wurtzite gallium nitride, lithium on the gallium site neighboring manganese on the gallium site, charge -2, spin 2, about Cs symmetry, nucleus: Ga with 4 N at 1.89 to 1.97 Å, 3.13 Å from the atom with the most spin, mean of 2 alike
functional: DD-PBE0 on HSE06 geometries
remark: the isotropic part lacks core polarization
isotropic hyperfine parameter a(⁶⁹Ga): 11.4 MHz
⁶⁹Ga anisotropic hyperfine parameter b (A∥ = a + 2b): 0.78 MHz